## rhombohedral GeTe, Nb replacing Ge
r²SCAN+rVV10 results
shortest Nb–Te bond length, q = +2: 2.84 Å
magnitude of the Nb displacement from its lattice site for defect charge +2: 0.37 Å
shortest Nb–Te bond length, q = +1: 2.86 Å
magnitude of the Nb displacement from its lattice site for defect charge +1: 0.30 Å
shortest Nb–Te bond length, q = 0: 2.86 Å
magnitude of the Nb displacement from its lattice site for defect charge 0: 0.21 Å